[r²SCAN+rVV10] Tl2TeCl6 (Fm-3m): density-of-states mass of the electrons = 1.40 mₑ, electron mass in the lightest direction = 0.54 mₑ, electron mass in the heaviest direction = 0.54 mₑ, electrons' distance to the next band at their edge = 1.22 eV, density-of-states mass of the holes = 9.62 mₑ, hole mass in the lightest direction = 2.85 mₑ
[r²SCAN+rVV10] YInF6 (R-3): density-of-states mass of the electrons = 0.63 mₑ, electron mass in the lightest direction = 0.62 mₑ, electron mass in the heaviest direction = 0.65 mₑ, electrons' distance to the next band at their edge = 2.84 eV, density-of-states mass of the holes = 24.55 mₑ, hole mass in the lightest direction = 10.05 mₑ
[r²SCAN+rVV10] Li2PbF6 (P-31m): density-of-states mass of the electrons = 0.89 mₑ, electron mass in the lightest direction = 0.88 mₑ, electron mass in the heaviest direction = 0.94 mₑ, density-of-states mass of the holes = 14.80 mₑ, hole mass in the lightest direction = 4.62 mₑ, hole mass in the heaviest direction = 11.78 mₑ
[r²SCAN+rVV10] NaSbClF5 (P1): density-of-states mass of the electrons = 0.93 mₑ, electron mass in the lightest direction = 0.79 mₑ, electron mass in the heaviest direction = 1.15 mₑ, electrons' distance to the next band at their edge = 4.43 eV, density-of-states mass of the holes = 16.28 mₑ, hole mass in the lightest direction = 5.21 mₑ
[r²SCAN+rVV10] Tl2InGaF6 (Fm-3m): density-of-states mass of the electrons = 1.82 mₑ, electron mass in the lightest direction = 0.57 mₑ, electron mass in the heaviest direction = 0.57 mₑ, electrons' distance to the next band at their edge = 1.53 eV, density-of-states mass of the holes = 9.94 mₑ, hole mass in the lightest direction = 3.82 mₑ
[r²SCAN+rVV10] InCl3 (C2/m): density-of-states mass of the electrons = 0.54 mₑ, electron mass in the lightest direction = 0.53 mₑ, electron mass in the heaviest direction = 0.59 mₑ, electrons' distance to the next band at their edge = 0.76 eV, density-of-states mass of the holes = 4.44 mₑ, hole mass in the lightest direction = 1.58 mₑ
[r²SCAN+rVV10] GeClF3 (R3m): density-of-states mass of the electrons = 0.81 mₑ, electron mass in the lightest direction = 0.58 mₑ, electron mass in the heaviest direction = 0.99 mₑ, electrons' distance to the next band at their edge = 4.80 eV, density-of-states mass of the holes = 33.53 mₑ, hole mass in the lightest direction = 9.06 mₑ
[r²SCAN+rVV10] ordered Sn0.5Si0.5O2 (Cmcm): density-of-states mass of the electrons = 0.34 mₑ, electron mass in the lightest direction = 0.33 mₑ, electron mass in the heaviest direction = 0.38 mₑ, electrons' distance to the next band at their edge = 3.98 eV, density-of-states mass of the holes = 1.96 mₑ, hole mass in the lightest direction = 0.84 mₑ